First-principles data

gaseous SnF4(C2H4), name: (ethylene)tetrafluorotin | binary-encounter-Bethe (BEB) theory on G0W0 levels//ωB97X-D3(BJ) (remark: not checked against measurements) | σ_ion (total, electron impact, 200 eV) 10.9 Å² | σ_ion (total, electron impact, 500 eV) 6.96 Å² | σ_ion (total, electron impact, 1000 eV) 4.36 Å²
gaseous C3F8, name: octafluoropropane | binary-encounter-Bethe (BEB) theory on G0W0 levels//ωB97X-D3(BJ) (remark: not checked against measurements) | σ_ion (total, electron impact, 200 eV) 12.3 Å² | σ_ion (total, electron impact, 500 eV) 8.35 Å² | σ_ion (total, electron impact, 1000 eV) 5.37 Å²
gaseous YF3, name: yttrium trifluoride | binary-encounter-Bethe (BEB) theory on G0W0 levels//ωB97X-D3(BJ) (remark: not checked against measurements) | σ_ion (total, electron impact, 200 eV) 6.93 Å² | σ_ion (total, electron impact, 500 eV) 4.53 Å² | σ_ion (total, electron impact, 1000 eV) 2.87 Å²